Computed values

| compound | space group | case | theory | result |
|---|---|---|---|---|
| TiAu2Al | Fm-3m | Pt substituting for Au, 1 in 16 | DFT (r2SCAN) | density of states within about 0.4 eV of the Fermi level 0.534 states/eV per atom |
| MgPdNiO4 | Imma, No. 74 | - | DFT (PBEsol) | density of states within about 0.4 eV of the Fermi level 0.365 states/eV per atom; spin polarisation near the Fermi level 34.43 %; largest spin moment on one atom 1.405 μB |
| Sr2RhPt3Si4 | P-4m2, No. 115 | - | AM05 | density of states within about 0.4 eV of the Fermi level 0.479 states/eV per atom |
| Ti2TaZn6 | P6/mmm | Ag substituting for Zn, 1 in 18 | HSE12s | density of states within about 0.4 eV of the Fermi level 0.503 states/eV per atom |
| YCo2SiP | I4mm, No. 107 | S-for-P substitution (S_P), 1/5 substitution | DFT (r2SCAN) | density of states within about 0.4 eV of the Fermi level 0.434 states/eV per atom; spin polarisation near the Fermi level 12.81 %; net spin moment of the cell 6.939 μB; largest spin moment on one atom 0.801 μB |
| Nb14PtSn | Cmmm, No. 65 | neutral Pt antisite on the Nb site (Pt_Nb) (site 2 of 6), 32-site supercell | hybrid DFT (HSE06) | density of states within about 0.4 eV of the Fermi level 0.710 states/eV per atom |
| yttrium hexaboride (YB6) | Pm-3m, No. 221 | Re-for-Y substitution (Re_Y), 1/8 substitution | HISS | density of states within about 0.4 eV of the Fermi level 0.089 states/eV per atom |
| Pt2Al3 | P-3m1, No. 164 | W-for-Al substitution (W_Al) (11-fold site), 1/27 substitution | DFT (LDA) | density of states within about 0.4 eV of the Fermi level 0.241 states/eV per atom |
| MnZnFe4O8 | F-43m, No. 216 | neutral Mn antisite on the Fe site (Mn_Fe), 28-site supercell | DFT (r2SCAN) | density of states within about 0.4 eV of the Fermi level 0.256 states/eV per atom; spin polarisation near the Fermi level -72.74 %; net spin moment of the cell 47 μB; largest spin moment on one atom 4.233 μB |
| Zr2NiAsP | P6_3/mmc, No. 194 | neutral Ni antisite on the Zr site (Ni_Zr), 30-site supercell | HSEsol | density of states within about 0.4 eV of the Fermi level 0.295 states/eV per atom |
| Ta3W12Mo | C2/m, No. 12 | Bi-for-W substitution (Bi_W) (site 5 of 6), 1/36 substitution | r2SCAN+D3(BJ)+SOC | density of states within about 0.4 eV of the Fermi level 0.363 states/eV per atom |
| Z-phase NbCrN | - | - | DFT (r2SCAN) | density of states within about 0.4 eV of the Fermi level 0.363 states/eV per atom |
| YZnNiGe2 | I-4m2, No. 119 | - | DFT (r2SCAN) | density of states within about 0.4 eV of the Fermi level 0.237 states/eV per atom |
| MoPt2-type WPt2 | - | - | r2SCAN+SOC | density of states within about 0.4 eV of the Fermi level 0.494 states/eV per atom |
| La2ScPd4Si3 | P-4m2, No. 115 | neutral Pd vacancy (V_Pd) (site 3 of 3), 30-site supercell | DFT (PBEsol) | density of states within about 0.4 eV of the Fermi level 0.690 states/eV per atom |
| Fe8CoPt5Ni2 | P1, No. 1 | closely spaced dopants | DFT (PBEsol) | density of states within about 0.4 eV of the Fermi level 0.892 states/eV per atom; spin polarisation near the Fermi level -24.85 %; net spin moment of the cell 52.29 μB; largest spin moment on one atom 2.826 μB; interaction energy of the pair (negative for attraction) -0.069 eV |
| Mg3Y3CuGe2 | P-62m, No. 189 | - | r2SCAN+D3(BJ)-ATM | density of states within about 0.4 eV of the Fermi level 0.317 states/eV per atom |
| Hf6Ta4Ga5Ge | Amm2, No. 38 | dopants far apart | DFT (LDA) | density of states within about 0.4 eV of the Fermi level 0.467 states/eV per atom |
| Zr2PdAl | P4/mmm, No. 123 | - | optB88-vdW | density of states within about 0.4 eV of the Fermi level 0.771 states/eV per atom |
| RhZn2Al6 | P31m, No. 157 | neutral Al vacancy (V_Al) (4-fold site), 27-site supercell | OFR2 | density of states within about 0.4 eV of the Fermi level 0.383 states/eV per atom |
| molybdenum monophosphide (MoP) | P3m1, No. 156 | Fe-for-Mo substitution (Fe_Mo), 1/18 substitution | DFT (r2SCAN) | density of states within about 0.4 eV of the Fermi level 0.387 states/eV per atom; spin polarisation near the Fermi level -3.68 %; net spin moment of the cell 1.828 μB; largest spin moment on one atom 2.342 μB |
| TaPd | P4/nmm, No. 129 | Sc-for-Ta substitution (Sc_Ta), 1/16 substitution | MS1 | density of states within about 0.4 eV of the Fermi level 0.477 states/eV per atom |
| infinite-layer CaCuO2 | - | - | DFT (PBEsol) | density of states within about 0.4 eV of the Fermi level 0.192 states/eV per atom; shear modulus (Hill average) 70.87 GPa; Young's modulus (Hill average) 180.8 GPa; elastic constant C11 329.3 GPa; elastic constant C12 159.9 GPa; elastic constant C13 33.81 GPa |
| MgZrPtAg | F-43m | - | BEEF-vdW | density of states within about 0.4 eV of the Fermi level 0.663 states/eV per atom |